First-principles data

Within r2SCAN+rVV10, one H2 molecule in amorphous-phase Na2Si2O5 (at one cell's bottleneck, in a ring of 3 Na, 3 Si and 6 O atoms, centred 0.63 Å from the nearest atom of the undisturbed glass, closest contact H to O 1.94 Å, at the transition state) (remark: a learned potential made the glass; bonds of the glass change; the top is approximate, as no saddle converged) is found to have a Bader charge of the molecule of -0.02 e, a bond length in the molecule of 0.751 Å, a largest displacement of an atom of the glass of 1.89 Å and a strain energy of the glass of 0.65 eV.
Within r2SCAN+rVV10, one H2O molecule in amorphous Si30B8O72 (borosilicate glass, 4 B : 15 Si) (at one cell's bottleneck, in a ring of 8 Si, 2 B and 10 O atoms, centred 2.21 Å from the nearest atom of the undisturbed glass, closest contact H to O 1.86 Å, at the transition state) (remark: the glass is a bond-switching model; a lower path may be missing) is found to have a Bader charge of the molecule of 0.00 e, a longest bond length in the molecule of 0.965 Å, a largest displacement of an atom of the glass of 0.67 Å and a strain energy of the glass of 0.47 eV.
Within r2SCAN+rVV10, one H2O molecule in amorphous-phase CaMgSi2O6 (at one cell's bottleneck, in a ring of 3 Ca, 1 Mg, 2 Si and 6 O atoms, centred 1.14 Å from the nearest atom of the undisturbed glass, closest contact H to O 1.37 Å, at the transition state) (remark: a learned potential made the glass; bonds of the glass change; for the intact gas, which may also react with the glass; a lower path may be missing) is found to have a Bader charge of the molecule of -0.08 e, a longest bond length in the molecule of 1.031 Å, a largest displacement of an atom of the glass of 1.09 Å and a strain energy of the glass of 1.76 eV.
Within r2SCAN+rVV10, one NO molecule in OSG network (SiCOH) of composition Si22C22O33H66 with as many CH3 groups as silicon atoms (at one cell's lowest site, centred 2.72 Å from the nearest atom of the undisturbed glass, closest contact O to H 2.57 Å, at rest) (remark: the glass is a bond-switching model; the search can miss sites where the gas takes an electron or reacts) is found to have a Bader charge of the molecule of -0.03 e, a share of the free molecule's spin that stays on it of 0.99, a bond length in the molecule of 1.167 Å, a largest displacement of an atom of the glass of 0.35 Å and a strain energy of the glass of 0.02 eV.
One triplet O2 molecule in amorphous-phase MgSiO3 (at one cell's bottleneck, in a ring of 3 Mg, 2 Si and 5 O atoms, centred 1.54 Å from the nearest atom of the undisturbed glass, closest contact O to Mg 1.97 Å, at the transition state) was studied in r2SCAN+rVV10 (remark: a learned potential made the glass; bonds of the glass change; the search can miss sites where the gas takes an electron or reacts; the gas is partly an ion, which semilocal DFT favours; a lower path may be missing), where its Bader charge of the molecule equals -0.37 e, its share of the free molecule's spin that stays on it equals 0.82, its bond length in the molecule equals 1.265 Å, its largest displacement of an atom of the glass equals 0.97 Å and its strain energy of the glass equals 1.52 eV.
One N2 molecule in amorphous-phase Ga2O3 (at one cell's bottleneck, centred 1.81 Å from the nearest atom of the undisturbed glass, closest contact N to O 2.26 Å, at the transition state) was studied in r2SCAN+rVV10 (remark: a learned potential made the glass; bonds of the glass change; for the intact gas, which may also react with the glass; the barrier is only a lower bound for its path), where its Bader charge of the molecule equals -0.16 e, its bond length in the molecule equals 1.118 Å, its largest displacement of an atom of the glass equals 0.78 Å and its strain energy of the glass equals 2.02 eV.
Within r2SCAN+rVV10, one triplet O2 molecule in amorphous-phase ZrSiO4 (at one cell's lowest site, centred 2.75 Å from the nearest atom of the undisturbed glass, closest contact O to O 2.85 Å, at rest) (remark: a learned potential made the glass; the search can miss sites where the gas takes an electron or reacts) is found to have a Bader charge of the molecule of -0.03 e, a share of the free molecule's spin that stays on it of 0.99, a bond length in the molecule of 1.225 Å, a largest displacement of an atom of the glass of 0.08 Å and a strain energy of the glass of 0.01 eV.
One triplet O2 molecule in amorphous HfAl2O5 (at one cell's bottleneck, centred 1.74 Å from the nearest atom of the undisturbed glass, closest contact O to Al 1.92 Å, at the transition state) was studied in r2SCAN+rVV10 (remark: a learned potential made the glass; bonds of the glass change; the search can miss sites where the gas takes an electron or reacts; for the intact gas, which may also react with the glass; what the saddle joins is unconfirmed; the gas is partly an ion, which semilocal DFT favours; some of the gas's spin passes to the glass; one of the path's saddles is unconfirmed, so the barrier may be too low; a lower path may be missing; the top is approximate, as no saddle converged), where its Bader charge of the molecule equals -0.68 e, its share of the free molecule's spin that stays on it equals 0.59, its bond length in the molecule equals 1.305 Å, its largest displacement of an atom of the glass equals 0.78 Å and its strain energy of the glass equals 3.10 eV.
One H2 molecule in amorphous In2O3 (at one cell's bottleneck, in a ring of 4 In and 4 O atoms, centred 1.42 Å from the nearest atom of the undisturbed glass, closest contact H to O 1.79 Å, at the transition state) was studied in r2SCAN+rVV10 (remark: a learned potential made the glass; for the intact gas, which may also react with the glass), where its Bader charge of the molecule equals -0.04 e, its bond length in the molecule equals 0.759 Å, its largest displacement of an atom of the glass equals 0.68 Å and its strain energy of the glass equals 0.71 eV.
Within r2SCAN+rVV10, one H2 molecule in silicon-rich hydrogenated amorphous silicon nitride (SiN:H) with 13% H (modelled as Si52N56H16) (at one cell's bottleneck, in a ring of 6 Si and 4 N atoms, centred 1.81 Å from the nearest atom of the undisturbed glass, closest contact H to N 1.81 Å, at the transition state) (remark: the glass is a bond-switching model) is found to have a Bader charge of the molecule of -0.07 e, a bond length in the molecule of 0.755 Å, a largest displacement of an atom of the glass of 0.32 Å and a strain energy of the glass of 0.32 eV.
One NO molecule in amorphous SiBCN with 8% H (modelled as Si28B24N54C8H10) (at one cell's lowest site, centred 3.01 Å from the nearest atom of the undisturbed glass, closest contact N to H 2.44 Å, at rest) was studied in r2SCAN+rVV10 (remark: the glass is a bond-switching model; the search can miss sites where the gas takes an electron or reacts; for the intact gas, which may also react with the glass), where its Bader charge of the molecule equals -0.03 e, its share of the free molecule's spin that stays on it equals 0.95, its bond length in the molecule equals 1.161 Å, its largest displacement of an atom of the glass equals 0.03 Å and its strain energy of the glass equals 0.01 eV.